Simulation summary

Compound  Symmetry  System  Theory  Remark  Result
CrB-type SrSi  -  (010) surface  r2SCAN meta-GGA  on (010), next to Si and Sr  r2SCAN E<sub>act</sub> for H<sub>2</sub>_ads dissociation 0.24 eV; dissociative adsorption barrier of gas-phase H<sub>2</sub> (r2SCAN) 0.17 eV; r2SCAN dissociative adsorption energy of H<sub>2</sub> (adjacent fragments) -0.11 eV; transition-state energy E<sub>TS</sub> for dissociative adsorption of H<sub>2</sub> (r²SCAN) 0.17 eV
trigonal MgZn<sub>4</sub>Se<sub>5</sub>  P3m1, #156  (11-20) surface  r2SCAN meta-GGA  on (11−20), next to Se and Zn  r2SCAN E<sub>act</sub> for H<sub>2</sub>_ads dissociation 1.46 eV; dissociative adsorption barrier of gas-phase H<sub>2</sub> (r2SCAN) 1.334 eV; r2SCAN dissociative adsorption energy of H<sub>2</sub> (adjacent fragments) 1.32 eV; transition-state energy E<sub>TS</sub> for dissociative adsorption of H<sub>2</sub> (r²SCAN) 1.33 eV
monoclinic Bi<sub>2</sub>WO<sub>4</sub>(TeO<sub>3</sub>)<sub>2</sub>  C2/c, #15  (100) surface  r2SCAN meta-GGA  on (100), nearest to O  r2SCAN E<sub>act</sub> for H<sub>2</sub>_ads dissociation 1.06 eV; dissociative adsorption barrier of gas-phase H<sub>2</sub> (r2SCAN) 1.004 eV; transition-state energy E<sub>TS</sub> for dissociative adsorption of H<sub>2</sub> (r²SCAN) 1.00 eV
SrPdAl6  P4/mmm  (102) surface  r2SCAN meta-GGA  on (102), next to Al and Sr  r2SCAN E<sub>act</sub> for H<sub>2</sub>_ads dissociation 0.31 eV; dissociative adsorption barrier of gas-phase H<sub>2</sub> (r2SCAN) 0.22 eV; r2SCAN dissociative adsorption energy of H<sub>2</sub> (adjacent fragments) -0.66 eV; transition-state energy E<sub>TS</sub> for dissociative adsorption of H<sub>2</sub> (r²SCAN) 0.22 eV
monoclinic ZnInGeAs<sub>3</sub>  Cm, #8  (010) surface  r2SCAN meta-GGA  on (010), next to As and Ge  r2SCAN E<sub>act</sub> for H<sub>2</sub>_ads dissociation 0.75 eV; dissociative adsorption barrier of gas-phase H<sub>2</sub> (r2SCAN) 0.694 eV; r2SCAN dissociative adsorption energy of H<sub>2</sub> (adjacent fragments) -0.69 eV; transition-state energy E<sub>TS</sub> for dissociative adsorption of H<sub>2</sub> (r²SCAN) 0.69 eV
hexagonal ScMoGe  P-62m, #189  (11-21) surface  r2SCAN meta-GGA  on the second side of (11−21), next to Mo and Sc  r2SCAN E<sub>act</sub> for H<sub>2</sub>_ads dissociation 0.07 eV; r2SCAN dissociative adsorption energy of H<sub>2</sub> (adjacent fragments) -0.86 eV
calcite-type InBO<sub>3</sub>  -  (10-14) surface  r2SCAN meta-GGA  on (10−14), next to In and O  r2SCAN E<sub>act</sub> for H<sub>2</sub>_ads dissociation 0.46 eV; dissociative adsorption barrier of gas-phase H<sub>2</sub> (r2SCAN) 0.314 eV; transition-state energy E<sub>TS</sub> for dissociative adsorption of H<sub>2</sub> (r²SCAN) 0.31 eV
trigonal MgZnSeS  P3m1, #156  (11-20) surface  r2SCAN meta-GGA  on (11−20), next to S and Zn  r2SCAN E<sub>act</sub> for H<sub>2</sub>_ads dissociation 1.37 eV; dissociative adsorption barrier of gas-phase H<sub>2</sub> (r2SCAN) 1.222 eV; r2SCAN dissociative adsorption energy of H<sub>2</sub> (adjacent fragments) 1.18 eV; transition-state energy E<sub>TS</sub> for dissociative adsorption of H<sub>2</sub> (r²SCAN) 1.22 eV